When a neutral P vacancy defect in KNa2PO3S (Cm) (32-site supercell, all Δμ = 0 relative to the elemental phases) is calculated with r2SCAN (remark: doubtful: two programs disagree under PBEsol), the defect formation enthalpy ΔHf is 6.96 eV. When Cd substituting for In in Y6RuIn2 (P31m) (1 in 6) is calculated with r2SCAN, the energy of substitution is 0.74 eV.